Simulation summary

r²SCAN+rVV10 shifted to the HSE06 gap predicts that RuBrCl6 (C2/c) has a n(589 nm) at 22° from c of 2.56, a refractive index along the b axis at 589 nm of 2.18 and a 589 nm refractive index along an indicatrix axis inclined at 11° to a of 2.89.

r2SCAN predicts that PdRuYSi2 (I-4m2) has a R(450 nm) of 40 %, a R(550 nm) of 53 %, a R(633 nm) of 61 % and a R(650 nm) of 61 %.

r2SCAN gives Sc2Y3S7 (C2/m) a V/N of 21.3 Å³ per atom.

r2SCAN gives LaCuNb2O7Cl (P4/mmm) a compression modulus of 157 GPa.